Ca₃Ni₂Sn₇ (Cmmm, no. 65) was studied in r²SCAN, where its ratio of the second-largest to the largest principal plasma energy equals 0.98, its total solar absorptance of a smooth, flat surface equals 38 %, its light transmittance τv of a layer of thickness 200 nm under daylight illumination equals 0.00 %, its LSPR quality factor −ε′/ε″ (λ = 555 nm) equals 0.00, its reflectivity at 555 nm equals 48 % and its reflectance difference between polarizations at 555 nm equals 11 points.